CdSnO3 (space group C2/m) was studied in DFT (PBE), where its lattice constant a equals 12.15 Å, its lattice constant b equals 3.301 Å and its lattice constant c equals 7.551 Å. AgInTe2 (space group R3m) was studied in DFT (PBE), where its lattice constant a equals 4.665 Å, its lattice constant c equals 22.45 Å, its density equals 5.627 g/cm³, its mean distance to the nearest neighbour equals 2.801 Å and its shortest distance between two atoms equals 2.752 Å. As measured, AgInTe2 (chalcopyrite, I-42d) has a density of 6.12 g/cm³ (X-ray). 2H-PbI2 (space group P-3m1) was studied in r2SCAN+D3(BJ), where its lattice constant a equals 4.582 Å, its lattice constant c equals 7.085 Å, its density equals 5.943 g/cm³, its mean distance to the nearest neighbour equals 3.242 Å and its mean spacing of the layers equals 7.085 Å. When PbI2 (P-3m1) is measured, a = 4.54 Å and the density is 6.16 g/cm³ (hexagonal (brucite type)). Within DFT (PBEsol), SnSi3C4 (space group P3m1) is found to have a lattice constant a of 3.201 Å and a lattice constant c of 10.54 Å. The point defect In_Zn (next to 4 S) in Zn2SSe (space group P-4m2) (1 in every 16 substituted) was studied in DFT (PBEsol), where its lattice constant a equals 3.929 Å, its lattice constant c equals 11.07 Å, its mean distance from the doped site to its 4 nearest neighbours equals 2.591 Å and its change in volume per atom equals 2.826 %. Within DFT (r2SCAN), the point defect P_Si (site 3 of 3) in Si6C5Ge (space group P31m) (1 in every 18 substituted) is found to have a lattice constant a of 5.578 Å, a lattice constant c of 5.246 Å, a mean distance from the doped site to its 3 nearest neighbours of 2.030 Å and a change in volume per atom of 0.217 %. Within DFT (PBEsol), the point defect N_O in O'3-NaNiO2 (with 12.5% nitrogen) is found to have a lattice constant a of 5.084 Å, a lattice constant b of 2.928 Å, a lattice constant c of 5.464 Å, a mean distance from the doped site to its 2 nearest neighbours of 1.872 Å and a change in volume per atom of -1.149 %. The point defect Sb_Se (next to 3 Pt) in Sn2PtS4Se2 (space group P3m1) (with 25% antimony) was studied in PBE+D3(BJ), where its lattice constant a equals 3.746 Å, its lattice constant c equals 16.05 Å, its mean distance from the doped site to its 3 nearest neighbours equals 2.616 Å and its change in volume per atom equals -0.289 %. Within DFT (PBEsol), the point defect Sc_Ga (site 2 of 2) in MgGa2GeN4 (space group I-4) (1 in every 10 substituted) is found to have a lattice constant a of 4.510 Å, a lattice constant c of 9.189 Å, a mean distance from the doped site to its 4 nearest neighbours of 2.047 Å and a change in volume per atom of 1.242 %. Ge7C (space group Cm) was studied in DFT (PBEsol), where its lattice constant a equals 12.67 Å, its lattice constant b equals 3.821 Å, its lattice constant c equals 6.658 Å and its β of the conventional cell equals 99.97 °. ZnSnO2 (space group Pm) was studied in DFT (PBE), where its lattice constant a equals 3.596 Å, its lattice constant b equals 3.439 Å, its lattice constant c equals 5.245 Å and its β of the conventional cell equals 104.5 °. Sb substituting for Se in WMoSe2Te2 (space group P-6m2) (12.5% Sb) was studied in rev-vdW-DF2, where its lattice constant a equals 3.447 Å, its lattice constant c equals 13.32 Å, its mean distance from the doped site to its 3 nearest neighbours equals 2.745 Å and its change in volume per atom equals 0.033 %.